Simulation summary

Crystal & Case & Functional & Remark & Result \\
\hline
hydroxylated monoclinic ZrO2(-111), with 2.3 terminal OH, 2.3 bridging OH and 2.3 H2O per nm² & surface Zr atom (bonded to 7 O; 2.7 Å below the surface's top heavy atom; one of 9 alike) & r2SCAN ΔSCF on r2SCAN+rVV10 geometries & its lab check passed, but had no case like this; its calibration, in a metal, may not carry over; less sure for a transition metal in a compound & Zr 3d5/2 BE (vs. E_vac, one-point calibration to experiment) 186.35 eV \\
α-cristobalite SiO₂(101) surface with 4.9 single silanol groups per nm² & Zr atom (in C7H13N2Zr; bonded to 2 N and 5 C, and to O of the surface) of the adsorbed product of the step O-Zr(C5H5)(NMe2)2* + NH3 → O-Zr(C5H5)(NH2)(NMe2)* + HNMe2 (earlier: ZrCp(NMe2)3 binds at O-H and loses NMe2 as HNMe2), adsorbed at a surface density of 0.61 × 10¹⁴ per cm² & r2SCAN ΔSCF on r2SCAN+rVV10 geometries & its lab check passed, but had no case like this; its calibration, in a metal, may not carry over; the product may have lower forms; less sure for a transition metal in a compound & binding energy Eb of the zirconium 3d5/2 level with respect to the vacuum level of the surface without adsorbates (calibrated to one measured line) 186.51 eV \\